Computed values

* amorphous (SiO2)0.974(La2O3)0.026: r²SCAN+rVV10 (remark: a learned potential made the glass; the cells have voids) Born effective charge averaged over La atoms 3.61 e, Born effective charge averaged over O atoms -1.63 e, Born effective charge averaged over Si atoms 3.19 e